{"compound": "GaIn5N6", "space_group": "P2/m, no. 10", "method": "PBEsol", "bulk modulus K [GPa]": 182}